According to r2SCAN meta-GGA, AlMnZnS₄ (Imma) has a Zn a-axis RMS displacement at 298 K of 0.102 Å, a root-mean-square displacement of zinc atoms along b at 298 K of 0.094 Å, an rms thermal displacement of Zn atoms parallel to c at 298 K of 0.095 Å, a Mn a-axis RMS displacement at 298 K of 0.090 Å, a root-mean-square displacement of manganese atoms along b at 298 K of 0.093 Å and an rms thermal displacement of Mn atoms parallel to c at 298 K of 0.082 Å. According to r2SCAN meta-GGA, IrSi₃As₂ (P1) has an index of refraction (polarization at polar angle 73° from z, azimuth −162° from x) of 3.961, an index of refraction (polarization at polar angle 65° from z, azimuth 100° from x) of 4.185 and an index of refraction (polarization at polar angle 30° from z, azimuth −41° from x) of 4.250. According to r2SCAN meta-GGA, Y6MnSn2S14 (P3) has a maximum phonon frequency of 399 cm⁻¹, an ωLO,max at Γ of 399 cm⁻¹, an average phonon frequency of 197 cm⁻¹, a first-moment Debye temperature of 378 K, a largest gap in the phonon spectrum of 26 cm⁻¹ and an energy of zero-point lattice vibrations of 36.6 meV/atom. According to r2SCAN meta-GGA, Tm₂O₂CN₂ (P3̄m1) (T/K = 300) has a median mean free path of heat carriers of 28 nm, a median phonon group velocity (heat-carrying modes) of 2.6 km/s and a median lifetime of heat-carrying phonons of 10 ps. According to r2SCAN+U and HSE06, LiFe2F6 (P42nm) has a piezoelectric stress coefficient e33 maximized over crystal orientation of 0.28 C/m2, a max. longitudinal piezo coefficient d of 2.3 pC/N, a maximum shear piezoelectric coefficient d of 3.1 pC/N, an absolute value of the hydrostatic piezoelectric modulus dh of 2.0 pC/N, a max. longitudinal piezo voltage constant g of 34.9 mV m/N and a max. thickness-mode k² of 0.9 %. According to HSE06+SOC, electrons in Sr3CaSe4 (P4/mmm) has a maximum PF/τ at 300 K of 10 ×10¹⁰ W/(m K² s), a maximum PF/τ at 600 K of 28 ×10¹⁰ W/(m K² s) and a maximum PF/τ at 900 K of 48 ×10¹⁰ W/(m K² s). At the r2SCAN+SOC level, IrSbAs (P21/c) (remark: The undoped crystal's own electrons and holes change the coefficient by 10 μV/K or more up to 10¹⁸ per cm³ at 900 K, and the second set's often at heavier doping and lower temperature too. Those values hang on the gap, and on giving electrons and holes the same relaxation time. r2SCAN usually makes a gap too narrow. HSE06 gives these bands a gap of 1.22 eV) shows a ni(600 K) of 1.8e+16 per cm³ and a ni(900 K) of 9.3e+17 per cm³. At the HSE06+SOC level, holes in ZnIn2Se2S2 (P1) shows a peak thermoelectric power factor per relaxation time at 300 K for a thermopower magnitude of 100 μV/K or more of 6.0 ×10¹⁰ W/(m K² s).